Simulation summary

BaMg₂PtAu [I4mm], (100)-oriented surface, 4.4 Å slab / PBEsol / calculated energy gap: 0.00 eV
Pd₂Au₆Al [C2/m] / HSE06 (remark: doubtful: it includes the strain energy of another functional's geometry) / formation energy per atom: -0.28 eV atom⁻¹